Computed values

formula & method & remark & radius of the largest interstitial hole, to the nearest nucleus [Å] \\
\hline
fcc Cu Σ5 (110)/(7$\bar{1}$0)[001] ATGB & DFT (r2SCAN) & - & 2.00 \\
Σ3 (112)[1-10] symmetric tilt grain boundary in CsCl-type NiAl & DFT (r2SCAN) & - & 1.81 \\
[1$\bar{1}$0] symmetric tilt grain boundary with (116) boundary plane in C11b MoSi$_2$ & DFT (r2SCAN) & - & 1.92 \\
Σ21(541)[$\bar{1}$11] STGB in fcc Ir & DFT (r2SCAN) & - & 2.25 \\
asymmetric 35.4° grain boundary (1 -4 1)/(-11 -4 5) (Σ27) in fcc Al & DFT (r2SCAN) & - & 2.31 \\
TiSi grain boundary (FeB structure type, asymmetric, 78°, planes (1 $\bar{2}$ 4)/($\bar{1}$ 0 1)) & DFT (r2SCAN) & a lower structure may exist & 2.19 \\
(32$\bar{5}$2) twin boundary of WC-structured MoP & DFT (r2SCAN) & - & 2.20 \\
Σ3 [1$\bar{1}$0] asymmetric tilt grain boundary with (55$\bar{1}$)/(117) boundary planes in fcc Rh & DFT (r2SCAN) & - & 2.03 \\
the Σ11 (441)/(-2-25)[1-10] asymmetric tilt grain boundary in bcc Mo & DFT (r2SCAN) & - & 2.14 \\
Σ3 (112)[1-10] symmetric tilt grain boundary in bcc Fe & DFT (r2SCAN) & r2SCAN probably overstates its magnetism & 1.66 \\
the Σ3 (111)[1-10] symmetric tilt grain boundary in bcc Ta & DFT (r2SCAN) & a lower structure may exist; may depend on the cell's size & 2.12 \\
Σ5 (210)[001] symmetric tilt grain boundary in fcc Au & DFT (r2SCAN) & - & 2.23 \\